DFT results

thermal ALD of Mo on Mo(110) from MoO2(acac)2, then O2, then NH3, doses: 10 Pa for 2 s then 100 Pa for 10 s then 100 Pa for 10 s, with 5 s purges, acac: acetylacetonate | a mean-field microkinetic model on RPBE//rev-vdW-DF2 (worse than guessing on published processes) (remark: this model missed its lab check; the model has no sink for the precursor's carbon, so any that stays limits growth; saturation is unsure, as dense layers rebuild the surface; no growth of Mo, with solid C favoured; that may be false, as this functional puts deposition too far uphill) | net Mo growth per cycle at 100 °C 0.00 atoms/nm²
amorphous WO3, OH coverage 4.1 nm⁻² (native WOx model), MoCl5 adsorbed on a full inhibitor layer of bis(dimethylamino)dimethylsilane (bound by SiMe2(NMe2)2 + 2 H* → SiC4H13N* + C2H7N; 2.0 per nm²), surface cell area 1.46 nm² | rev-vdW-DF2//r2SCAN+rVV10 (remark: not checked against measurements; one patch of a glass that a learned potential made; other bonds change too) | non-dissociative adsorption energy (negative if bound) -0.61 eV